First-principles data

Sb-doped Σ5 (210)[001] symmetric tilt grain boundary of bcc Mo, 0.89 nm² per solute atom / RPBE (remark: the same calculation in r2SCAN missed its lab check) / segregation energy from a substitutional site in bulk Mo (negative if bound) (most stable site) -0.75 eV
indium at the coincidence-lattice interface between the (110) face of Mo and the (001) face of TiN, most open Mo site substituted (one solute per 0.84 nm²), 12:10 commensurate cells, misorientation 26.2°, TiN strains -1.9% and -4.1% / DFT (r2SCAN) (remark: not checked against measurements; an idealized interface, with no sites tried inside the TiN) / segregation energy from a substitutional site in bulk Mo (negative if bound) -0.39 eV
Mg at the coincidence interface of Mo(110) with N-terminated wurtzite AlN(000-1), one solute atom per 0.84 nm², matched at 6:5 surface cells, rotated by 19.5°, AlN strained by 1.4% and -0.6% / DFT-PBEsol (remark: not checked against measurements; an idealized interface, with no sites tried inside the AlN) / segregation energy from a substitutional site in bulk Mo (negative if bound) (most stable site) -1.05 eV
Sn at the coincidence interface of Mo(110) with bcc Ta(110), one solute atom per 0.63 nm², matched at 9:8 surface cells, rotated by 19.5°, Ta strained by 1.1% and 1.1% / RPBE (remark: not checked against measurements; an idealized interface, with no sites tried inside the Ta; an atom of the conductor has entered the other material) / segregation energy from a substitutional site in bulk Mo (negative if bound) (most stable site) -0.06 eV